DFT results

B1 ScN, neutral v_{N} defect, nitrogen-rich, 32 atoms/cell by DFT-LDA (remark: doubtful: it includes the strain energy of another functional's geometry) → formation energy E_f 4.09 eV
GaBSb2 in No. 160, neutral Sb_{B} defect, 28-atom host supercell, chemical potentials taken from the elemental phases by DFT (PBEsol) → formation energy E_f 0.11 eV
ordered W0.25Mo0.75Te2 in No. 44, neutral v_{Te} defect (site 4 of 4), 24-atom host supercell, chemical potentials taken from the elemental phases by r²SCAN+rVV10 → formation energy E_f 3.07 eV
Sn3SSe5, neutral v_{Sn} defect (next to 6 Se) in a sheet, 27-atom host supercell, chemical potentials taken from the elemental phases by DFT (PBEsol) (remark: doubtful) → formation energy E_f 4.02 eV
HfO2 in P42/nmc, neutral O vacancy, under +1% of biaxial strain in the (001) plane, 24-atom cell, Hf-rich by DFT-LDA (remark: doubtful: it includes the strain energy of another functional's geometry) → formation energy E_f 1.19 eV
ordered Ga0.5Al1.5O3 in No. 146, neutral v_{O} defect (site 1 of 2), 40-atom host supercell, chemical potentials taken from the elemental phases by MACE-MPA-0 (machine-learned potential) → formation energy E_f 6.21 eV
MnSb2Se4 in No. 2, neutral Sb_{i} defect, 28-atom host supercell, chemical potentials taken from the elemental phases by rVV10 (remark: not the ground state; doubtful: the cell, or its vacuum, may be too small for this result) → formation energy E_f 1.67 eV
Hf2ZrTi2N5 in C2/m, neutral Hf-on-Ti antisite, 30-atom cell, from the pure elements by AM05 (remark: doubtful: it includes the strain energy of another functional's geometry) → formation energy E_f -0.36 eV
InBPAs in No. 156, neutral As_{P} defect, 36-atom host supercell, chemical potentials taken from the elemental phases by revTPSS (remark: doubtful: it includes the strain energy of another functional's geometry) → formation energy E_f 0.50 eV
TaS2, neutral v_{Ta} defect in a sheet, tantalum-rich, 36 atoms/cell by rev-vdW-DF2 (remark: doubtful: it includes the strain energy of another functional's geometry) → formation energy E_f 3.35 eV
Sn3SSeTe in No. 156, neutral v_{Sn} defect (next to 3 S and 3 Se), 24-atom host supercell, chemical potentials taken from the elemental phases by WC → formation energy E_f 1.21 eV
BiZnK in No. 129, neutral v_{Zn} defect, 24-atom host supercell, chemical potentials taken from the elemental phases by DFT (PBEsol) (remark: doubtful) → formation energy E_f 0.58 eV